First-principles data

## Ta2MoMn (P4/mmm), (110) surface, 6.6 Å film
r²SCAN results
E_vac − EF: 4.71 eV

## ZrTi2VN4 (F222), neutral vacancy on the zirconium sublattice, 32 atoms per supercell
HSE results
net spin magnetisation per cell: 0.003 μB
largest atomic spin magnetic moment: 2.102 μB

## KNa2NiO2 (I4/mmm), iron on the nickel site, 1 of 5 replaced
r²SCAN results
remark: doubtful: two programs disagree under PBEsol
near-Fermi-level density of states (DOS, window half-width ≈ 0.4 eV): 0.087 states/eV per atom

## BaSr2RhO5(010) (Immm), slab thickness = 11.9 Å
r2SCAN+D3(BJ)-ATM results
computed E_gap: 0.00 eV

## ordered Ta5Ge2.5Si0.5 (F222), vanadium on the tantalum site (4-fold site), 1 of 20 replaced
r²SCAN results
near-Fermi-level density of states (DOS, window half-width ≈ 0.4 eV): 0.377 states/eV per atom

## VMo4GeSi2 (I4/mcm)
PET-OMat-S (machine-learned potential) results
polycrystalline shear modulus in the Voigt-Reuss-Hill approximation: 109.7 GPa
Young's modulus E in the Hill approximation: 281.9 GPa
C11: 389.4 GPa
C12: 157.0 GPa
C13: 137.1 GPa
C33: 335.6 GPa

## RhZn15 (P312), neutral Zn vacancy (site 2 of 5), 48-atom cell
r²SCAN results
near-Fermi-level density of states (DOS, window half-width ≈ 0.4 eV): 0.250 states/eV per atom

## PtTeCl2 (P-1), sheet, 4 layers
r²SCAN results
electron affinity: 5.62 eV

## Pt2CuZn (R-3m)
optB88-vdW results
computed E_gap: 0.00 eV

## SrH2PbO2Br2(010) (Cm), slab thickness = 8.1 Å
r²SCAN results
electron affinity: 2.08 eV

## Y2Pd3PtGe4 (C222), indium on the palladium site (5-fold site), 1 of 9 replaced
r²SCAN results
near-Fermi-level density of states (DOS, window half-width ≈ 0.4 eV): 0.454 states/eV per atom

## SrCa4MgO6 (C2/m)
RS-DDH results
computed E_gap: 6.27 eV